{"formula": "Si(100)-(2×1), with one OH and one H on each dimer, and every OH on the same side of the row", "case": "etch step (*Si)2(*SiH)Si(OH) + HBr(g) → (*Si)2SiBr(OH) + *SiH2 (HBr breaking the Si-Si dimer bond), 1.18 nm² cell", "xc": "ωB97M-V//r2SCAN+rVV10 with a CCSD(T) cluster correction", "remark": "not checked against measurements", "binding energy of the reactant on the surface before reaction (negative if bound) [eV]": -0.38, "reaction energy from the separated reactants to the product [eV]": -1.09}
{"formula": "a-SiO₂ surface at a coverage of 4.1 F nm⁻²", "case": "etch step (*O)2SiF2 + H2O(g) → (*O)SiF2(OH) + *OH (H2O breaking the Si-O back bond), Si site with initial bond lengths Si-F 1.56, 1.58 Å and Si-O 1.60, 1.61 Å, breaking the 1.61 Å bond, 1.45 nm² cell", "xc": "HSE06-D3(BJ)//r2SCAN+rVV10 with a CCSD(T) cluster correction", "remark": "not checked against measurements; one patch of a glass that a learned potential made; one site of one small amorphous model; the surface is metastable, as it has a lower form", "initial-state adsorption energy E_ad (negative for binding) [eV]": -0.28, "reaction energy from separated reactants to product [eV]": -0.01}
{"formula": "Ru(0001) clean surface", "case": "reaction RuCp2 → C10H9Ru* + H* (dissociative adsorption), A = 1.01 nm² per surface cell", "xc": "rev-vdW-DF2//r2SCAN+rVV10", "remark": "not checked against measurements", "pre-reaction adsorption energy, negative when bound [eV]": -0.99, "reaction energy relative to the separated reactants [eV]": -1.61}
{"formula": "clean strained-Ge (001) surface (2×1, +1.5% in-plane strain)", "case": "reaction GeH4(g) → GeH3* + H* (dissociative adsorption) at the two atoms of one dimer (bare Ge and bare Ge), A = 2.64 nm² per surface cell", "xc": "rev-vdW-DF2//r2SCAN+rVV10", "remark": "not checked against measurements", "pre-reaction adsorption energy, negative when bound [eV]": -0.31, "reaction energy relative to the separated reactants [eV]": -1.31}
{"formula": "amorphous Si3N4 with 4.3 NH2 and 4.3 NH per nm²", "case": "etch step (*N)2SiF2 + H2O(g) → (*N)SiF2(OH) + *NH (H2O breaking the Si-N back bond; once the site has reacted with 1 HF; the site also has a dative bond to *NH), at the Si that starts bonded to F at 1.64, F at 1.68, N at 1.86, N at 1.96 and N at 1.97 Å, whose 1.96 Å bond breaks, 1.16 nm² cell", "xc": "HSE06-D3(BJ)//r2SCAN+rVV10", "remark": "not checked against measurements; one patch of a glass that a learned potential made; one site of one small amorphous model; the surface is metastable, as it has a lower form", "initial-state adsorption energy E_ad (negative for binding) [eV]": -0.68}
{"formula": "otherwise H-covered 4H-SiC(000-1)", "case": "reaction BH3(g) → BH2* + H* (dissociative adsorption) at two neighbouring top atoms (bare C and bare C), 0.98 nm² cell", "xc": "r2SCAN+rVV10", "remark": "not checked against measurements", "pre-reaction adsorption energy, negative when bound [eV]": -1.38, "reaction energy relative to the separated reactants [eV]": -4.57}
{"formula": "otherwise hydrogen-terminated Si(001) 2x1 surface", "case": "reaction SnCl4(g) → SnCl3* + Cl* (dissociative adsorption; SnCl3 goes to the Ge atom and Cl to the Si atom) at neighbouring atoms of two dimers in one row (bare Si and bare Ge), A = 2.36 nm² per surface cell", "xc": "RPBE//r2SCAN+rVV10", "remark": "not checked against measurements", "pre-reaction adsorption energy, negative when bound [eV]": 0.17, "reaction energy relative to the separated reactants [eV]": -2.28}
{"formula": "bare NiSi(010), in the setting Pnma, whose b is the shortest axis", "case": "etch step CCl4(g) → CCl2 (on 2 Ni) + 2 Cl (each on 1 Si), where the CCl2 is held only through its Cl, with no bond from its C to the surface (CCl4 breaking its C-Cl bond), 1.13 nm² cell", "xc": "r2SCAN+rVV10", "remark": "not checked against measurements; the surface is metastable, as it has a lower form", "binding energy of the reactant on the surface before reaction (negative if bound) [eV]": -0.76}
{"formula": "InF₃(01-12) surface", "case": "ligand transfer F* + GeCl4 → Cl* + GeFCl3, which hands Cl to a top In atom (originally bonded to 6 F), surface area of 1.17 nm² per cell", "xc": "RPBE//r2SCAN+rVV10", "remark": "not checked against measurements", "binding energy of the reactant on the surface before reaction (negative if bound) [eV]": 0.87, "ΔE_rxn (separated reactants → separated products) [eV]": -0.12, "ΔE_rxn (separated reactants → adsorbed products, before desorption) [eV]": 0.41, "E_des of the gaseous product [eV]": -0.53}
{"formula": "W(110) clean surface", "case": "reaction SiMe3(NMe2) → SiMe3* + NMe2* (dissociative adsorption), A = 1.13 nm² per surface cell", "xc": "r2SCAN+rVV10", "remark": "not checked against measurements", "pre-reaction adsorption energy, negative when bound [eV]": -1.38, "reaction energy relative to the separated reactants [eV]": -2.57}
{"formula": "clean (-111)-oriented slab of monoclinic HfO₂", "case": "etch step CF3I(g) → CF3 (on 1 Hf and 1 O) + I (on 2 Hf) (CF3I breaking its C-I bond), surface area of 1.31 nm² per cell", "xc": "rev-vdW-DF2//r2SCAN+rVV10", "remark": "not checked against measurements", "binding energy of the reactant on the surface before reaction (negative if bound) [eV]": -0.55, "reaction energy from the separated reactants to the product [eV]": -2.49}
{"formula": "hydroxylated α-Al2O3(0001), with 15.3 bridging OH per nm²", "case": "reaction O-H* + SiMe3Cl → O-SiMe3* + HCl (first ligand exchange), 1.37 nm² cell", "xc": "HSE06-D3(BJ)//r2SCAN+rVV10", "remark": "not checked against measurements", "pre-reaction adsorption energy, negative when bound [eV]": -0.62, "ΔE_rxn from the separated reactants to the separated products [eV]": 0.20, "reaction energy at the most stable site found, from separated reactants to separated products [eV]": 0.02}
{"formula": "CaF₂(111) surface", "case": "ligand transfer F* + Si(CH3)4 → CH3* + SiF(CH3)3, which hands CH3 to a top Ca atom (originally bonded to 7 F), surface area of 1.52 nm² per cell", "xc": "HSE06-D3(BJ)//r2SCAN+rVV10", "remark": "not checked against measurements", "binding energy of the reactant on the surface before reaction (negative if bound) [eV]": -0.47, "ΔE_rxn (separated reactants → separated products) [eV]": 1.50, "ΔE_rxn (separated reactants → adsorbed products, before desorption) [eV]": 0.94, "E_des of the gaseous product [eV]": 0.56}
{"formula": "clean Ge(001)-(2×1)", "case": "reaction PH3(g) → PH2* + H* (dissociative adsorption; PH2 goes to the Ge atom and H to the P atom) at the two atoms of one dimer (bare Ge and bare P), A = 2.56 nm² per surface cell", "xc": "rev-vdW-DF2//r2SCAN+rVV10", "remark": "not checked against measurements; the adsorbed state is at another site", "pre-reaction adsorption energy, negative when bound [eV]": -0.87}